We ran GFN1-xTB (tight binding) on ordered In0.2Ga0.8N (space group R3m) and found that its arithmetic mean of the Voigt and Reuss shear moduli is 47.72 GPa, its aggregate Young's modulus Y (VRH) is 122.5 GPa, its elastic constant C11 is 162.6 GPa, its elastic constant C12 is 60.61 GPa, its elastic constant C13 is 54.47 GPa and its elastic constant C33 is 182.0 GPa.

When LiCuHgSnS4 (space group I-4) is calculated with MACE-MPA-0 (machine-learned potential), the arithmetic mean of the Voigt and Reuss shear moduli is 18.23 GPa, the aggregate Young's modulus Y (VRH) is 48.00 GPa, the elastic constant C11 is 58.98 GPa, the elastic constant C12 is 40.74 GPa, the elastic constant C13 is 35.51 GPa and the elastic constant C33 is 52.82 GPa.

When CdSiN2 (space group I-42d) is calculated with PET-OMAD-S (machine-learned potential), the arithmetic mean of the Voigt and Reuss shear moduli is 82.79 GPa, the aggregate Young's modulus Y (VRH) is 215.4 GPa, the elastic constant C11 is 271.4 GPa, the elastic constant C12 is 138.6 GPa, the elastic constant C13 is 149.1 GPa and the elastic constant C33 is 215.7 GPa.

We ran PET-OMat-S+D3(BJ) (machine-learned potential) on InGa5N5As (space group P3m1) and found that its arithmetic mean of the Voigt and Reuss shear moduli is 62.49 GPa, its aggregate Young's modulus Y (VRH) is 161.6 GPa, its elastic constant C11 is 216.2 GPa, its elastic constant C12 is 84.74 GPa, its elastic constant C13 is 73.84 GPa and its elastic constant C33 is 279.4 GPa.

We ran r²SCAN on TaP2 (space group P-1) and found that its arithmetic mean of the Voigt and Reuss shear moduli is 122.8 GPa, its aggregate Young's modulus Y (VRH) is 297.6 GPa, its highest Γ-point phonon frequency of the simulation cell is 457.4 cm-1, its Voigt-Reuss-Hill Poisson ratio ν_VRH is 0.212, its longitudinal sound speed in the polycrystalline material is 6.313 km s⁻¹ and its shear sound speed (polycrystalline) is 3.815 km s⁻¹.

We ran LDA on Ra2ZnTeO6 (space group Fm-3m) and found that its arithmetic mean of the Voigt and Reuss shear moduli is 49.22 GPa, its aggregate Young's modulus Y (VRH) is 131.9 GPa, its elastic constant C11 is 161.0 GPa, its elastic constant C12 is 125.4 GPa and its elastic constant C44 is 94.39 GPa.

We ran PBEsol on TaNb2Sb3 (space group I41md) and found that its arithmetic mean of the Voigt and Reuss shear moduli is 65.79 GPa, its aggregate Young's modulus Y (VRH) is 171.0 GPa, its elastic constant C11 is 214.9 GPa, its elastic constant C12 is 146.6 GPa, its elastic constant C13 is 101.5 GPa and its elastic constant C33 is 173.7 GPa.

We ran PET-OMAD-S (machine-learned potential) on WGeO4 (space group I41md) and found that its arithmetic mean of the Voigt and Reuss shear moduli is 91.23 GPa, its aggregate Young's modulus Y (VRH) is 223.4 GPa, its highest Γ-point phonon frequency of the simulation cell is 791.6 cm-1, its Voigt-Reuss-Hill Poisson ratio ν_VRH is 0.224, its longitudinal sound speed in the polycrystalline material is 5.567 km s⁻¹ and its shear sound speed (polycrystalline) is 3.319 km s⁻¹.